compound	symmetry	system	functional	remark	result
silver indium disulfide	#33	-	DFT (r2SCAN)	-	temperature coefficient of the conduction band edge at 300 K (fixed lattice) -0.11 meV/K; zero-point renormalization of the conduction band minimum at fixed lattice parameters -32 meV; phonon-induced CBM shift at T = 300 K in a fixed cell -53 meV
MgHg₃Se₄	#215	-	r2SCAN+rVV10	-	atomic volume 28.2 Å³ per atom
Sr₃AsP	#14	at 300 K	r2SCAN+rVV10	-	lattice contribution to the thermal conductivity parallel to a 1.7 W m-1 K-1; lattice thermal conductivity along the b axis 1.3 W m-1 K-1; c-axis lattice thermal conductivity 1.6 W m-1 K-1
iron tetraphosphide	#20	negative charge carriers (e⁻)	r2SCAN with spin–orbit coupling	The undoped crystal's own electrons and holes change the coefficient by 10 μV/K or more up to 10¹⁸ per cm³ at 900 K, and the second set's often at heavier doping and lower temperature too. Those values hang on the gap, and on giving electrons and holes the same relaxation time. r2SCAN usually makes a gap too narrow. HSE06 gives these bands a gap of 1.81 eV	S at carrier concentration 1e+18 cm⁻³ and T = 900 K -624 μV/K; S at carrier concentration 1e+19 cm⁻³ and T = 900 K -566 μV/K; S at carrier concentration 1e+20 cm⁻³ and T = 900 K -372 μV/K; S at carrier concentration 1e+21 cm⁻³ and T = 900 K -190 μV/K
ZnBe₂S₃	#43	-	DFT (r2SCAN)	signs depend on the cell's orientation	nonlinear optical coefficient d32 4.73 pm/V; nonlinear optical coefficient d31 -4.72 pm/V; nonlinear optical coefficient d33 0.02 pm/V
YInTe₃	#40	-	r2SCAN and r2SCAN+rVV10	signs depend on the cell's orientation	linear electro-optic coefficient r33 5.36 pm/V; linear electro-optic coefficient r23 -3.50 pm/V; linear electro-optic coefficient r51 -3.14 pm/V; linear electro-optic coefficient r13 -2.55 pm/V; linear electro-optic coefficient r42 -1.61 pm/V
C₄H₆O₆Zn	#14	-	r2SCAN and r2SCAN+rVV10	-	ε_inf 2.84; vibrational part of the static dielectric constant 3.47; refr. index 1.69; n_max − n_min 0.176; reflectivity below the band gap 0.065; electronic contribution to the polarizability 13.4 Å³ per formula unit
MgTaNbO₆	#18	-	DFT (r2SCAN)	-	ε_inf 4.37; vibrational part of the static dielectric constant 15.3; refr. index 2.09; n_max − n_min 0.184; reflectivity below the band gap 0.125; electronic contribution to the polarizability 12.9 Å³ per formula unit